Task: estimate the CHGNet 0.3.0 (machine-learned potential) result for ZrOS (space group F-43m).
Answer: lowest optical phonon at the zone centre (negative if imaginary) -299.4 cm⁻¹

Q: What does PET-OMat-S (machine-learned potential) give for GeSn2N4 (space group Pm)?
A: The lowest optical phonon at the zone centre (negative if imaginary) is 29.29 cm⁻¹.

Q: What does SevenNet-l3i5 (machine-learned potential) give for Mg6ZnO7 (space group C2/m)?
A: The lowest optical phonon at the zone centre (negative if imaginary) is 128.6 cm⁻¹.

Q: What does PET-MAD-S 1.6 (machine-learned potential) give for Al3NP2 (space group P3m1)?
A: The lowest optical phonon at the zone centre (negative if imaginary) is 103.0 cm⁻¹.